DFT results

Within LAK on r²SCAN geometries, a Zn atom (bonded to 3 O; to 4 O without the defect; 2.76 Å from the defect) at an O vacancy holding one H (charge +1; as H on metal; the missing O was bonded to 1 In and 3 Zn; nearest metals Zn at 1.9 Å, Zn at 2.0 Å, In at 2.4 Å, Zn at 2.8 Å and Zn at 3.1 Å) in non-crystalline In-Zn oxide of metal composition In:Zn = 1:5 (remark: such values missed their lab check; a learned potential made the glass) is found to have a nuclear quadrupole coupling constant C_Q of ⁶⁷Zn of 48.5 MHz. Within LAK on r²SCAN geometries, a Zn atom (bonded to 4 O at 1.91 to 2.07 Å) in a-InGaZnO4 at a low density of 5.24 g/cm³ (quenched sample no. 6, free of defects) (remark: such values missed their lab check; a learned potential made the glass) is found to have a nuclear quadrupole coupling constant C_Q of ⁶⁷Zn of 35.5 MHz. A Zn atom (bonded to 4 O; 2.70 Å from the defect) at an O vacancy holding one H (charge +1; as H on metal; the missing O was bonded to 1 Ga and 3 Zn; nearest metals Ga at 1.7 Å, Zn at 2.1 Å, Zn at 2.4 Å, Zn at 2.8 Å and Zn at 3.3 Å) in amorphous In-Ga-Zn-O (In:Ga:Zn = 1:3:6) was studied in r²SCAN (remark: such values missed their lab check; a learned potential made the glass), where its nuclear quadrupole coupling constant C_Q of ⁶⁷Zn equals 18.3 MHz and its asymmetry parameter η of the electric field gradient tensor equals 0.68. Within r²SCAN with semicore states, a Zn atom (bonded to 4 O at 1.92 to 2.07 Å) (the highest in coupling of 3 such) in amorphous In-Ga-Zn-O (In:Ga:Zn = 2:1:3) (quenched sample no. 2, free of defects) (remark: such values missed their lab check; a learned potential made the glass) is found to have a nuclear quadrupole coupling constant C_Q of ⁶⁷Zn of 25.2 MHz. A Zn atom (bonded to 5 O; 3.27 Å from the defect) at interstitial H (charge -1; as a hydroxyl; nearest metals Zn at 2.3 Å, Zn at 2.5 Å, In at 2.8 Å, In at 2.8 Å and Zn at 2.9 Å) in amorphous In-Ga-Zn-O (In:Ga:Zn = 3:1:2) was studied in HSE06 on r²SCAN geometries (remark: such values missed their lab check; a learned potential made the glass; it may ionize in a larger cell; metals trap two of the electrons, and in HSE06 such forms are almost never as stable as charge +1), where its nuclear quadrupole coupling constant C_Q of ⁶⁷Zn equals -28.9 MHz. Within LAK on r²SCAN geometries, a Zn atom (bonded to 4 O; 2.60 Å from the defect) at interstitial H (charge -1; as a hydroxyl; nearest metals Zn at 2.6 Å, In at 2.8 Å, In at 2.9 Å, In at 3.1 Å and In at 3.1 Å) in amorphous In-Ga-Zn-O (In:Ga:Zn = 5:1:3) (remark: such values missed their lab check; a learned potential made the glass; metals trap two of the electrons, and in HSE06 such forms are almost never as stable as charge +1; includes a lasting rearrangement of the glass) is found to have a nuclear quadrupole coupling constant C_Q of ⁶⁷Zn of 26.3 MHz. Within LAK on r²SCAN geometries, a Zn atom (bonded to 5 O; to 4 O without the defect; 2.43 Å from the defect) at interstitial H (charge -1; as a hydroxyl; nearest metals Zn at 2.4 Å, Zn at 2.4 Å, Zn at 2.6 Å, In at 2.9 Å and In at 3.0 Å) in amorphous In-Ga-Zn oxide (In:Ga:Zn = 2:1:2) (remark: such values missed their lab check; a learned potential made the glass; it may ionize in a larger cell; metals trap two of the electrons, and in HSE06 such forms are almost never as stable as charge +1; includes a lasting rearrangement of the glass; the sign means little, as η is near 1) is found to have a nuclear quadrupole coupling constant C_Q of ⁶⁷Zn of 17.9 MHz. A Zn atom (bonded to 5 O; 3.65 Å from the defect) at an O vacancy (charge +2; the missing O was bonded to 4 In; nearest metals In at 2.3 Å, In at 2.3 Å, In at 2.6 Å, In at 2.6 Å and In at 3.3 Å) in amorphous In-Ga-Zn oxide (In:Ga:Zn = 4:2:3) was studied in LAK on r²SCAN geometries (remark: such values missed their lab check; a learned potential made the glass), where its nuclear quadrupole coupling constant C_Q of ⁶⁷Zn equals 9.7 MHz. Within LAK on r²SCAN geometries, a Zn atom (bonded to 4 O; 2.37 Å from the defect) at interstitial H (charge -1; as a hydroxyl; nearest metals Zn at 2.4 Å, Zn at 2.5 Å, In at 2.7 Å, In at 2.7 Å and In at 3.5 Å) in non-crystalline In-Zn oxide of metal composition In:Zn = 5:1 (remark: such values missed their lab check; a learned potential made the glass; it may ionize in a larger cell; metals trap two of the electrons, and in HSE06 such forms are almost never as stable as charge +1; includes a lasting rearrangement of the glass) is found to have a nuclear quadrupole coupling constant C_Q of ⁶⁷Zn of -15.4 MHz. A Zn atom (bonded to 4 O; 3.60 Å from the defect) at an O vacancy (charge 0; the missing O was bonded to 4 Zn; nearest metals Zn at 1.5 Å, Zn at 1.6 Å, Zn at 2.3 Å, Zn at 2.4 Å and Zn at 3.6 Å) in amorphous Ga-Zn oxide (Ga:Zn = 1:5) was studied in r²SCAN (remark: such values missed their lab check; a learned potential made the glass; the sign means little, as η is near 1), where its nuclear quadrupole coupling constant C_Q of ⁶⁷Zn equals 20.3 MHz and its asymmetry parameter η of the electric field gradient tensor equals 0.99. Within r²SCAN, a Zn atom (bonded to 4 O at 1.94 to 2.07 Å) in amorphous In-Zn oxide (In:Zn = 1:2) (defect-free, quenched sample 1) (remark: such values missed their lab check; a learned potential made the glass) is found to have a nuclear quadrupole coupling constant C_Q of ⁶⁷Zn of 20.1 MHz and an asymmetry parameter η of the electric field gradient tensor of 0.25. A Zn atom (bonded to 4 O at 1.94 to 2.06 Å) in amorphous In-Ga-Zn-O (In:Ga:Zn = 1:3:2) (quenched sample no. 1, free of defects) was studied in LAK on r²SCAN geometries (remark: such values missed their lab check; a learned potential made the glass), where its nuclear quadrupole coupling constant C_Q of ⁶⁷Zn equals 19.3 MHz.